DFT results

When monoclinic Sc₅AlN₆ [P2/m] is calculated with PET-MAD-S 1.6 (machine-learned potential), the Voigt–Reuss–Hill shear modulus is 163.8 GPa and the E_Hill is 388.2 GPa. When orthorhombic RuAsP [Pmn2₁] is calculated with GGA-PBEsol, the Voigt–Reuss–Hill shear modulus is 128.8 GPa, the E_Hill is 314.2 GPa, the polycrystalline Poisson's ratio ν (Hill average) is 0.220, the longitudinal wave speed cL in a polycrystal is 6.945 km/s and the transverse wave speed cT in a polycrystalline solid is 4.163 km/s.